First-principles data

DFT-r2SCAN gives an excess sulfur atom in a-WSi₂ (in one cell, at the highest saddle of the easiest endless path, with nearby atoms Si 2.11, Si 2.12, Si 2.34, W 2.72 Å away) (remark: a learned potential made the glass) a magnitude of the imaginary mode of S in a rigid host, lowest of three modes of 52 cm-1, a partial-Hessian vibrational frequency (only the S atom displaced, middle of three modes) of 292 cm-1 and a S vib. freq. (highest of 3, fixed host) of 400 cm-1.